Computed values

OFR2 run on BaMgAuSiGe in C222₁ (remark: doubtful: it includes the strain energy of another functional's geometry) finished: energy of mixing from BaMgAuSi2 and BaMgAuGe2 in the I-4m2 structure = -3.488 meV/atom